RPBE on rescaled r2SCAN geometries gives sulfur at an interstitial site (S(i)) in AlN2Ti [I41/amd, tetragonal] (host N forced off its site and replaced there by S, exposed to 1 bar H2S + 1 bar H2, compound formation suppressed) (remark: not checked against measurements; the small cell strains the interstitial, raising its energy) a log10 of the solubility in S atoms per host atom (100 °C) of -85.1, a log10 of the solubility in S atoms per host atom (400 °C) of -48.4 and a log10 of the solubility in S atoms per host atom (800 °C) of -31.3.